Relaxed structures from a DFT study of these cases:
- bis(acetylacetonato)dicarbonylruthenium adsorbed on amorphous TiO2 with 4.1 OH per nm²
- the reaction Ru(acac)2(CO)2 → Ru(acac)(CO)2* + acac* (Ru(acac)2(CO)2 = bis(acetylacetonato)dicarbonylruthenium) on amorphous TiO2 with 4.1 OH per nm²
- the reaction Ru(acac)2(CO)2 → RuC12H14O6* (in which its C bonds to the surface's O; Ru(acac)2(CO)2 = bis(acetylacetonato)dicarbonylruthenium) on amorphous TiO2 with 4.1 OH per nm²
- the reaction Ru(acac)2(CO)2 → Ru(acac)2(CO)* + CO (Ru(acac)2(CO)2 = bis(acetylacetonato)dicarbonylruthenium) on amorphous TiO2 with 4.1 OH per nm²

They can include metastable forms and reference structures, such as a clean host or a free molecule. Learned potentials proposed many of the starting structures, and made any amorphous part.

A slab (C7H12O79RuTi36), relaxed in r2SCAN+rVV10 with the first 47 atoms held:
135
Lattice="13 0 0 -6.5 11.2583 0 0 0 35" pbc="T T F"
O 7.145 3.862 6
O -3.152 5.491 6.403
O 4.19 3.112 6.476
O 3.922 0.177 6.751
Ti 8.773 4.061 6.781
O -2.293 8.465 6.923
O 9.6 2.466 7.042
Ti 5.65 3.967 7.069
Ti -2.344 6.75 7.476
Ti 3.905 1.723 7.724
O 5.365 5.664 7.66
Ti -2.189 10.043 7.885
O -0.652 6.258 7.987
Ti 9.406 1.253 8.396
O 8.118 4.448 8.43
O 4.618 8.38 8.356
O 4.009 11.092 8.418
O 5.609 2.754 8.466
O 7.615 0.843 8.588
O 2.293 1.978 8.579
O -0.467 9.516 8.633
O -3.709 9.711 8.83
Ti 5.281 6.845 9.042
O 4.681 0.531 9.054
O -3.212 6.684 9.059
O 7.301 7.459 9.077
O 1.489 4.777 9.332
O 6.505 10.214 9.358
Ti 4.756 9.804 9.48
Ti 6.247 1.338 9.596
Ti 8.244 5.801 9.605
Ti 0.102 5.889 9.558
Ti -5.104 9.102 9.731
O 9.808 2.031 9.945
O 3.756 6.204 9.909
Ti 1.299 1.832 10.098
Ti 0.307 9.35 10.187
O 2.165 9.78 10.227
O -0.526 1.768 10.281
O 6.402 5.481 10.282
O 0.693 7.411 10.531
Ti 2.87 4.807 10.566
O -1.097 5.112 10.661
O 4.293 3.589 10.766
O 5.373 8.192 10.752
O -0.17 11.157 10.923
O 1.778 0.325 10.963
O 6.779 2.581 11.077
Ti 10.989 1.416 11.192
O 8.899 5.046 11.158
O 1.808 3.081 11.336
O -1.363 8.974 11.316
O 4.388 10.721 11.266
O -4.41 8.725 11.427
Ti 5.801 4.27 11.455
Ti -2.455 4.946 11.834
Ti 2.674 10.115 11.96
O 10.693 3.051 12.136
O 1.949 5.521 12.09
O 8.778 0.706 12.158
Ti 1.517 7.302 12.294
Ti -2.861 8.565 12.309
O 4.682 5.602 12.372
Ti 5.103 7.513 12.376
O 3.133 8.129 12.37
O 0.943 9.348 12.433
O -2.424 6.761 12.529
Ti 2.171 0.108 12.734
Ti 7.463 1.827 12.66
Ti -0.742 10.406 12.655
O -2.701 10.57 12.739
O 6.815 7.006 12.997
O 11.917 1.184 13.077
Ti 1.866 3.397 13.2
O 6.334 3.943 13.337
O 5.485 9.017 13.442
O 6.24 0.768 13.452
O 2.205 1.662 13.602
O -5.556 10.375 13.623
O -2.237 4.737 13.787
Ti -1.467 2.99 13.866
O 0.244 3.667 13.921
H 0.19 5.978 13.921
O 0.485 6.901 13.853
Ti 5.41 10.818 13.939
O -3.734 8.198 14.048
Ti 7.353 8.407 13.999
O 3.503 10.5 14.042
O 8.386 2.605 14.101
O -1.07 9.282 14.106
O 3.226 4.087 14.177
Ti 4.76 4.997 14.209
Ti -2.923 6.433 14.422
O 4.463 6.716 14.689
H 7.081 0.352 14.998
Ti 7.505 4.147 15.018
O 8.509 5.618 15.002
O 10.788 2.389 15.368
Ti -0.307 8.245 15.354
O 1.454 8.814 15.417
O -1.623 6.835 15.524
O 7.86 0.327 15.581
O 5.862 4.586 15.729
O 6.815 8.242 15.687
Ti 2.735 10.03 15.676
O 5.822 11.149 15.675
H 4.439 0.456 15.831
Ti 9.058 1.851 15.782
H 0.943 5.129 16.115
H 6.299 10.433 16.123
Ti 5.109 7.619 16.203
O 8.189 3.207 16.499
O 4.006 9.052 16.491
O 9.814 0.369 16.845
H 0.312 3.588 16.752
H 10.782 0.354 16.915
C 4.175 0.543 16.892
C 1.016 4.399 16.923
H 1.891 1.883 16.964
C 2.433 3.928 17.039
O 3.304 4.865 17.044
O -0.757 8.912 16.986
H -3.243 11.234 17.046
C 2.717 2.565 17.11
C 3.996 1.995 17.215
H 4.993 0.112 17.466
O 5.073 2.596 17.54
H -1.526 8.581 17.458
O 5.266 6.638 17.589
Ru 5.211 4.621 17.8
H 0.75 4.916 17.848
C 6.912 4.557 18.562
O 7.91 4.58 19.122
C 4.548 4.63 19.505
O 4.127 4.636 20.571

A slab (C12H20O81RuTi36), relaxed in r2SCAN+rVV10 with the first 47 atoms held:
150
Lattice="13 0 0 -6.5 11.2583 0 0 0 35" pbc="T T F"
O 7.145 3.862 6
O -3.152 5.491 6.403
O 4.19 3.112 6.476
O 3.922 0.177 6.751
Ti 8.773 4.061 6.781
O -2.293 8.465 6.923
O 9.6 2.466 7.042
Ti 5.65 3.967 7.07
Ti -2.344 6.75 7.476
Ti 3.905 1.723 7.724
O 5.365 5.664 7.66
Ti -2.189 10.043 7.885
O -0.652 6.258 7.987
Ti 9.406 1.253 8.396
O 8.118 4.448 8.43
O 4.618 8.38 8.356
O 4.009 11.092 8.418
O 5.609 2.754 8.466
O 7.615 0.843 8.588
O 2.293 1.978 8.579
O -0.467 9.516 8.633
O -3.709 9.711 8.83
Ti 5.281 6.845 9.042
O 4.681 0.531 9.054
O -3.212 6.684 9.059
O 7.301 7.459 9.077
O 1.489 4.777 9.332
O 6.505 10.214 9.358
Ti 4.756 9.804 9.48
Ti 6.247 1.338 9.596
Ti 8.244 5.801 9.605
Ti 0.102 5.889 9.558
Ti -5.104 9.102 9.731
O 9.808 2.031 9.946
O 3.756 6.204 9.909
Ti 1.299 1.832 10.098
Ti 0.307 9.35 10.187
O 2.165 9.78 10.227
O -0.526 1.768 10.281
O 6.402 5.481 10.282
O 0.693 7.411 10.531
Ti 2.87 4.807 10.566
O -1.097 5.112 10.661
O 4.293 3.589 10.766
O 5.373 8.192 10.752
O -0.17 11.157 10.923
O 1.778 0.325 10.963
O 6.773 2.559 11.088
O 8.888 5.012 11.145
Ti 10.99 1.423 11.201
O -1.422 8.996 11.212
O 1.807 3.083 11.346
O 4.373 10.723 11.279
Ti 5.811 4.257 11.443
O -4.401 8.807 11.44
Ti -2.465 4.947 11.826
Ti 2.657 10.12 11.946
O 10.702 3.056 12.141
O 1.985 5.527 12.097
O 8.764 0.709 12.167
Ti 1.511 7.299 12.28
Ti -2.818 8.583 12.317
O 4.712 5.604 12.376
Ti 5.076 7.53 12.373
O 3.122 8.155 12.376
O 0.91 9.329 12.361
O -2.51 6.762 12.493
Ti -0.749 10.39 12.625
Ti 2.142 0.073 12.732
Ti 7.444 1.815 12.692
O -2.689 10.623 12.765
O 6.794 7.051 12.996
O 11.907 1.192 13.099
Ti 1.883 3.38 13.212
O 6.335 3.89 13.322
O 6.272 0.692 13.501
O 5.411 9.032 13.485
O 2.156 1.639 13.598
O -5.587 10.367 13.655
O -2.233 4.758 13.781
O 0.435 6.828 13.778
O -1.189 8.989 13.823
Ti -1.44 3.015 13.865
O 0.275 3.71 13.944
H 0.265 5.882 13.933
Ti 7.315 8.431 14.019
Ti 5.317 10.834 13.997
O 8.37 2.576 14.138
O -3.808 8.208 14.061
O 3.262 4.03 14.222
Ti 4.798 4.94 14.192
O 3.46 10.618 14.184
Ti -2.992 6.449 14.397
O 4.393 6.678 14.682
O 8.466 5.63 14.998
O 1.346 9.021 14.993
H 7.067 0.402 15.069
Ti 7.497 4.137 15.064
Ti -0.309 8.165 15.237
O 10.825 2.432 15.373
O -1.756 6.915 15.535
O 7.797 0.404 15.716
O 5.87 4.606 15.699
O 6.717 8.217 15.722
O 5.8 11.138 15.737
Ti 9.105 1.877 15.81
Ti 2.543 10.057 15.776
Ti 5.011 7.61 16.123
H -1.864 9.913 16.085
H 6.318 10.424 16.139
H 2.248 5.01 16.342
O 3.893 8.967 16.439
O -1.028 9.552 16.401
O 8.265 3.247 16.541
O 0.649 7.106 16.624
H 10.836 0.366 16.783
O 9.865 0.423 16.876
H 0.856 4.598 17.322
C 1.784 5.175 17.319
H 5.446 5.673 17.395
C 1.466 6.631 17.455
O 5.066 6.547 17.589
H -4.915 10.86 17.638
H -1.609 5.634 17.717
O 1.427 9.549 17.754
O 6.144 1.769 17.979
C 6.142 0.63 18.077
H 2.456 4.818 18.096
H 7.404 9.283 18.142
H -4.164 7.516 18.376
C -4.874 10.062 18.382
Ru -0.581 10.06 18.377
C 2.091 7.388 18.472
C -3.282 8.136 18.462
C -3.479 9.511 18.45
O -2.579 10.427 18.509
C -2.05 7.48 18.619
C 2.075 8.762 18.584
C -2.017 5.984 18.669
O -0.918 8.047 18.71
H -3.005 5.549 18.805
H 3.728 9.948 19.086
H 2.731 6.845 19.152
H -5.132 10.509 19.344
H -1.346 5.657 19.464
C 2.911 9.445 19.614
H 2.342 10.228 20.116
C -0.286 10.374 20.167
H 3.323 8.753 20.344
O -0.14 10.568 21.29

A slab (C12H20O81RuTi36), relaxed in r2SCAN+rVV10 with the first 47 atoms held:
150
Lattice="13 0 0 -6.5 11.2583 0 0 0 35" pbc="T T F"
O 7.145 3.862 6
O -3.152 5.491 6.403
O 4.19 3.112 6.476
O 3.922 0.177 6.751
Ti 8.773 4.061 6.781
O -2.293 8.465 6.923
O 9.6 2.466 7.042
Ti 5.65 3.967 7.069
Ti -2.344 6.75 7.475
Ti 3.905 1.723 7.724
O 5.365 5.664 7.66
Ti -2.189 10.043 7.885
O -0.652 6.258 7.987
Ti 9.406 1.253 8.396
O 8.118 4.448 8.43
O 4.618 8.38 8.356
O 4.009 11.092 8.418
O 5.609 2.754 8.466
O 7.615 0.843 8.588
O 2.293 1.978 8.579
O -0.467 9.516 8.633
O -3.709 9.711 8.83
Ti 5.281 6.845 9.042
O 4.681 0.531 9.054
O -3.212 6.684 9.059
O 7.301 7.459 9.077
O 1.489 4.777 9.332
O 6.505 10.214 9.357
Ti 4.756 9.804 9.48
Ti 6.247 1.338 9.596
Ti 8.244 5.801 9.605
Ti 0.101 5.889 9.558
Ti -5.105 9.102 9.731
O 9.809 2.031 9.945
O 3.756 6.204 9.909
Ti 1.299 1.832 10.098
Ti 0.307 9.35 10.187
O 2.165 9.78 10.227
O -0.526 1.768 10.281
O 6.402 5.481 10.282
O 0.693 7.411 10.531
Ti 2.87 4.807 10.566
O -1.097 5.112 10.661
O 4.293 3.589 10.766
O 5.373 8.192 10.752
O -0.17 11.157 10.923
O 1.778 0.325 10.963
O 6.78 2.571 11.073
Ti 10.988 1.418 11.194
O 8.901 5.037 11.155
O 1.807 3.087 11.334
O -1.363 8.952 11.253
O 4.389 10.721 11.278
Ti 5.806 4.263 11.446
O -4.376 8.733 11.417
Ti -2.455 4.949 11.834
Ti 2.661 10.119 11.958
O 10.698 3.051 12.143
O 1.95 5.513 12.106
O 8.765 0.718 12.156
Ti 1.493 7.298 12.303
Ti -2.812 8.57 12.308
O 4.68 5.581 12.377
Ti 5.068 7.504 12.366
O 3.113 8.128 12.366
O 0.93 9.36 12.432
O -2.427 6.754 12.53
Ti -0.757 10.439 12.613
O -2.682 10.627 12.608
Ti 2.158 0.088 12.728
Ti 7.457 1.842 12.676
O 6.802 6.993 12.943
O 11.904 1.18 13.096
Ti 1.856 3.417 13.2
O 6.346 3.894 13.317
O 6.249 0.751 13.468
O 5.422 8.949 13.521
O -5.636 10.34 13.532
O 2.124 1.663 13.566
O -2.236 4.74 13.794
Ti -1.478 3.001 13.879
O 0.239 3.672 13.947
O 0.465 6.921 13.851
O -1.211 9.161 13.929
Ti 5.408 10.81 13.936
H 0.184 5.997 13.952
O -3.778 8.171 14.035
Ti 7.32 8.363 13.97
O 3.474 10.502 14.031
O 8.392 2.591 14.13
O 3.23 4.035 14.23
Ti 4.773 4.94 14.205
Ti -2.941 6.44 14.425
O 4.406 6.668 14.694
H 7.058 0.375 15.015
Ti 7.495 4.138 15.046
O 8.517 5.599 15.007
Ti -0.447 8.328 15.331
O -3.401 10.798 15.257
O 10.787 2.414 15.4
O 1.351 8.855 15.4
O -1.645 6.853 15.546
O 7.838 0.341 15.599
O 6.796 8.033 15.65
Ti 2.665 10.031 15.631
O 5.868 4.587 15.693
O 5.816 11.17 15.66
Ti 9.059 1.852 15.802
H -0.09 0.587 16.032
Ti 5.062 7.613 16.128
H 0.604 4.188 16.33
C -3.745 10.918 16.345
O 3.957 9.002 16.41
O 8.172 3.183 16.543
O 9.799 0.321 16.836
O -0.97 9.218 16.785
H 10.766 0.252 16.899
H -0.589 3.302 17.289
C 0.396 3.764 17.315
H 5.401 5.635 17.307
H -1.69 9.324 17.433
O 5.019 6.498 17.547
O 1.07 1.526 17.567
C 1.45 2.751 17.658
H 5.796 3.128 17.842
C 2.713 3.218 18.025
H 2.833 4.293 18.044
H 0.407 4.585 18.032
C -5.642 10.018 18.1
Ru -4.205 11.214 18.106
O 6.465 9.312 18.219
O 3.906 1.191 18.393
C 3.844 2.462 18.357
C 5.123 3.162 18.703
O -2.874 9.775 18.733
H 4.957 4.202 18.976
H 5.616 2.632 19.518
H -0.568 8.908 19.647
H -1.773 7.633 19.676
C -2.553 9.592 19.959
O 1.853 0.492 20.051
C -1.475 8.569 20.153
C -3.103 10.239 21.065
C -4.078 11.248 21.069
H -1.259 8.392 21.204
H -2.719 9.94 22.03
C 1.979 0.572 22.38
H 2.173 1.647 22.373
H 0.9 0.445 22.48
H 2.481 0.117 23.23

A slab (C12H20O81RuTi36), relaxed in r2SCAN+rVV10 with the first 47 atoms held:
150
Lattice="13 0 0 -6.5 11.2583 0 0 0 35" pbc="T T F"
O 7.145 3.862 6
O -3.152 5.491 6.403
O 4.19 3.112 6.476
O 3.922 0.177 6.751
Ti 8.773 4.061 6.781
O -2.293 8.465 6.923
O 9.6 2.466 7.042
Ti 5.65 3.967 7.069
Ti -2.344 6.75 7.476
Ti 3.905 1.723 7.724
O 5.365 5.664 7.66
Ti -2.189 10.043 7.885
O -0.652 6.258 7.987
Ti 9.406 1.253 8.396
O 8.118 4.448 8.43
O 4.618 8.38 8.356
O 4.009 11.092 8.418
O 5.609 2.754 8.466
O 7.615 0.843 8.588
O 2.293 1.978 8.579
O -0.467 9.516 8.633
O -3.709 9.711 8.83
Ti 5.281 6.845 9.042
O 4.681 0.531 9.054
O -3.212 6.684 9.059
O 7.301 7.459 9.077
O 1.489 4.777 9.332
O 6.505 10.214 9.358
Ti 4.756 9.804 9.48
Ti 6.247 1.338 9.596
Ti 8.244 5.801 9.605
Ti 0.102 5.889 9.558
Ti -5.104 9.102 9.731
O 9.808 2.031 9.945
O 3.756 6.204 9.909
Ti 1.299 1.832 10.098
Ti 0.307 9.35 10.187
O 2.165 9.78 10.227
O -0.526 1.768 10.281
O 6.402 5.481 10.282
O 0.693 7.411 10.531
Ti 2.87 4.807 10.566
O -1.097 5.112 10.661
O 4.293 3.589 10.766
O 5.373 8.192 10.752
O -0.17 11.157 10.923
O 1.778 0.325 10.963
O 6.777 2.567 11.092
Ti 10.993 1.425 11.197
O 8.887 5.031 11.152
O -1.383 8.943 11.216
O 1.8 3.094 11.331
O 4.378 10.728 11.271
Ti 5.805 4.262 11.447
O -4.418 8.751 11.472
Ti -2.466 4.948 11.824
Ti 2.662 10.126 11.959
O 10.69 3.058 12.132
O 1.943 5.513 12.099
O 8.757 0.72 12.176
O 4.665 5.576 12.342
Ti 1.49 7.3 12.292
O 3.107 8.128 12.346
Ti -2.782 8.58 12.305
Ti 5.034 7.495 12.357
O 0.917 9.35 12.417
O -2.447 6.758 12.517
Ti -0.751 10.457 12.614
O -2.659 10.655 12.583
Ti 2.195 0.146 12.733
Ti 7.462 1.851 12.697
O 6.832 6.986 12.866
O 11.867 1.203 13.102
Ti 1.84 3.468 13.204
O 6.313 3.922 13.348
O 5.48 8.98 13.396
O 6.251 0.75 13.482
O -5.612 10.395 13.5
O 2.154 1.721 13.561
Ti 7.376 8.41 13.741
O -2.295 4.73 13.776
Ti -1.49 2.998 13.879
O 0.213 3.703 13.943
O 0.495 6.88 13.854
O -1.25 9.12 13.871
Ti 5.419 10.8 13.918
H 0.227 5.953 13.965
O -3.792 8.165 14.042
O 3.47 10.453 14.001
O 8.358 2.625 14.152
O 3.199 4.116 14.238
Ti 4.766 4.985 14.184
Ti -2.957 6.419 14.416
O 4.497 6.767 14.548
H 7.057 0.371 15.021
Ti 7.449 4.178 15.1
O 8.503 5.611 15.066
Ti -0.423 8.273 15.251
O 1.333 8.914 15.306
O -3.368 10.821 15.293
O 10.752 2.45 15.408
O -1.62 6.795 15.479
O 7.847 0.345 15.59
O 6.775 8.147 15.553
Ti 2.672 10.035 15.604
O 5.752 11.102 15.611
O 5.838 4.744 15.711
Ti 9.035 1.878 15.813
C -3.819 10.178 16.147
Ti 4.779 7.369 16.297
O 3.878 8.889 16.414
H 6.356 11.084 16.432
O 8.127 3.192 16.57
O 9.807 0.327 16.811
H 10.777 0.295 16.835
O -0.955 9.019 16.785
C 7.106 8.331 16.855
H -0.322 2.176 16.984
O 3.867 6.172 17.29
H -1.742 8.675 17.261
H 4.221 5.277 17.365
O 6.287 7.641 17.565
H -2.505 5.363 17.747
Ru -4.544 9.486 17.67
O -5.816 11.122 17.695
O -3.232 7.933 17.853
C -0.078 2.053 18.042
C 0.989 1.016 18.209
H -0.992 1.718 18.542
H 0.219 3.015 18.453
H -1.279 6.386 18.471
C -2.267 5.953 18.636
C -3.282 7.046 18.784
O -3.122 10.548 18.814
C 2.159 1.334 18.875
C 3.269 0.497 19.147
H 5.175 1.424 19.124
H 2.228 2.349 19.242
H -2.244 5.299 19.505
O 7.631 9.051 19.513
C 4.446 1.09 19.868
C 8.829 7.023 19.853
C 7.868 7.999 20.174
H 4.926 0.324 20.475
H 4.168 1.945 20.482
H 8.912 6.183 20.528
H 6.02 7.489 21.06
C 7.013 7.804 21.392
H 6.894 8.754 21.911
H 7.413 7.052 22.069
